At the DD-PBE0 on HSE06 geometries level, the Si(Zr)-La(Zr) complex in monoclinic zirconium dioxide (charge 0, spin 1/2, about C1 symmetry, nucleus: Zr with 7 O at 2.06 to 2.28 Å, 2.19 Å from the atom with the most spin) (remark: a lower, rearranged state exists) shows a CQ(⁹¹Zr) of 12.2 MHz and a net spin within the atom's Voronoi cell of -0.002 electrons. According to PBEsol on HSE06 geometries, N on O's site next to N on O's site in HfZrO4 [Pc] (polar orthorhombic phase, Hf and Zr in alternate (001) planes, charge +1, spin 1/2, on the O site with 1 Hf and 2 Zr at a mean 2.11 Å and the O site with 1 Hf and 2 Zr at a mean 2.11 Å, about C1 symmetry, nucleus: Zr with 5 O at 2.05 to 2.22 Å and 2 N at 2.06 to 2.20 Å, 2.06 Å from the atom with the most spin) has a CQ(⁹¹Zr) of 53.0 MHz and a net spin within the atom's Voronoi cell of 0.007 electrons. According to PBEsol on HSE06 geometries, the Zr(Hf)-S(O) complex in monoclinic hafnia (charge +1, spin 1/2, on the O site with 3 Hf at a mean 2.08 Å, about C1 symmetry, nucleus: Zr with 6 O at 2.04 to 2.23 Å and 1 S at 2.89 Å, part of the defect, 2.89 Å from the atom with the most spin) (remark: this charge is never the stable one) has a CQ(⁹¹Zr) of -48.2 MHz and a net spin within the atom's Voronoi cell of 0.026 electrons. According to r2SCAN on HSE06 geometries, the H(i)-H(i) complex in zircon-type ZrSiO4 (charge -1, spin 1/2, about C1 symmetry, nucleus: Zr with 8 O at 2.15 to 2.30 Å and 2 H at 2.29 to 2.46 Å, 3.63 Å from the atom with the most spin) (remark: not checked against measurements; this charge is never the stable one) has a CQ(⁹¹Zr) of 25.9 MHz.